Pt2SnSb3 in Pm, neutral Sb vacancy (site 3 of 3), 24-atom cell by r2SCAN -> electronic density of states near the Fermi level (within about 0.4 eV) 0.372 states/eV per atom